Simulation summary

formula	symmetry	case	theory	remark	result
Ge3Sb2Se2Te4	#8	neutral Te-site vacancy (site 2 of 4), 33-atom simulation cell	r2SCAN+rVV10	-	calculated gap between filled and empty levels 0.000 eV
URu2Si2	#139	(100) surface, film thickness 6.2 Å	LDA	not the ground state	work function 4.5 eV
paramontroseite vanadium(IV) oxide	-	-	PBEsol	-	density of states within about 0.4 eV of the Fermi level 0.511 states/eV per atom; spin polarisation near the Fermi level 86.24 %; largest spin moment on one atom 0.840 μB
Mg8Au3Bi2	#65	(010) surface, film thickness 7.3 Å	r²SCAN	-	density of states within about 0.2 eV of the Fermi level 0.453 states/eV per atom
LaZnGa3	#11	(001) surface, film thickness 11.4 Å	HISS	-	calculated band gap 0.0 eV
Pd6NiAl2	#69	-	rev-vdW-DF2	doubtful: it includes the strain energy of another functional's geometry	formation energy -0.6 eV/atom
Ag3PSe4	#31	Al at the P position, 1-in-4 replacement	MACE-MPA-0 (machine-learned potential)	-	substitution energy -1.6 eV
VRh2Ga	#123	Cu at the Rh position, 1-in-16 replacement	r²SCAN	-	substitution energy 1.2 eV
ordered Mg0.5Cd0.5Se	#156	As at the Se position (site 5 of 6), 1-in-24 replacement	PBEsol	-	substitution energy 2.9 eV
LaZrNbN3	#11	-	r²SCAN	-	density of states within about 0.4 eV of the Fermi level 0.321 states/eV per atom
Na2AgTlF6	#146	neutral Tl self-interstitial, 30-atom simulation cell	DD-RSH-CAM	doubtful	calculated widest gap near the Fermi level 1.201 eV; calculated gap between filled and empty levels 0.000 eV; net spin moment of the cell 0.500 μB; largest spin moment on one atom 0.279 μB
K2CdN12	#12	neutral K-site vacancy, 45-atom simulation cell	vdW-DF2	doubtful	net spin moment of the cell 1 μB
Sr2CaAg2	#127	-	r2SCAN+D4	-	density of states within about 0.4 eV of the Fermi level 0.638 states/eV per atom
Fe5Pt2Pd2Ni	#99	(110) surface, film thickness 3.7 Å	HSE06	doubtful: it includes the strain energy of another functional's geometry	surface energy 1.8 J/m2
Zr3NbS8	#166	atomically thin sheet, number of layers: 1	PBEsol+DMFT	-	calculated band gap 0.0 eV
Mg4RhPd2Au	#166	-	rev-vdW-DF2	-	density of states within about 0.2 eV of the Fermi level 0.422 states/eV per atom
Mo12PtGe3	#47	As at the Ge position (site 2 of 2), 1-in-6 replacement	PET-MAD-S 1.6 (machine-learned potential)	-	substitution energy 0.2 eV
MnRhP	#62	(001) surface, film thickness 7.0 Å	HSE06	-	density of states within about 0.2 eV of the Fermi level 0.296 states/eV per atom; spin polarisation near the Fermi level 0.26 %; largest spin moment on one atom 4.038 μB
BaLaTe2	#166	(10-10) surface, film thickness 6.7 Å	MACE-MPA-0 (machine-learned potential)	-	surface energy 0.7 J/m2
CoIn2Te4	#5	-	PBEsol	-	lattice constant a 8.518 Å; lattice constant b 12.08 Å; density 6.059 g/cm³; mean distance to the nearest neighbour 2.591 Å; mean distance from Co to its 4 nearest neighbours 2.496 Å
chalcopyrite In0.5Ga0.5As	-	-	HSE06	-	formation energy -0.4 eV/atom
NbW2S3Te3	#8	-	rVV10	-	formation energy -0.5 eV/atom
FrLi2As	-	slab model of the (010) surface, roughly 14 angstroms thick, using the ordered phase's crystallographic axes, outermost lithium atoms replaced by silver	HSE06	-	calculated smallest direct gap 1.047 eV
Ag2HgSiSe3Te	#8	(010) surface, film thickness 12.5 Å	HSE06	-	calculated smallest direct gap 1.603 eV
CaMg3Mo4O16	#5	-	r²SCAN	-	volume 11 Å³/atom
CaMg5Ga2	#71	Ge at the Ga position, 1-in-6 replacement	r²SCAN	-	substitution energy -0.3 eV
VRh4Pt4	I4/mmm	(110) surface, 17.3 Å film	r2SCAN+SOC	-	density of states within about 0.2 eV of the Fermi level 0.866 states/eV per atom
Ga5Al3TeSe7	P3m1	-	rVV10	-	shear modulus (Hill average) 17.05 GPa; Young's modulus (Hill average) 43.13 GPa; elastic constant C11 84.23 GPa; elastic constant C12 23.49 GPa
BaScSn	P4/nmm	-	PBEsol	-	lowest optical phonon at the zone centre (negative if imaginary) 68.94 cm⁻¹
YAu8Al4	#12	neutral H in an interstitial position, 26-atom cell, μi = μi(pure element)	LDA	doubtful: it includes the strain energy of another functional's geometry	formation energy 0.3 eV
rock-salt SnSe	Fm-3m	Rh substituting for Sn, 1 in 27	r2SCAN+rVV10	doubtful: it includes the strain energy of another functional's geometry	substitution energy 1.6 eV
CaMnCl6	#5	neutral Cl-site vacancy (site 2 of 3), 32-atom simulation cell	HSE06	-	calculated widest gap near the Fermi level 1.683 eV; calculated gap between filled and empty levels 1.683 eV; net spin moment of the cell 13 μB; largest spin moment on one atom 3.772 μB